Calculated properties

ωB97X-D3(BJ) run on gaseous S2F2, name: disulfur difluoride finished: S–F bond length = 1.630 Å, S–S distance = 1.894 Å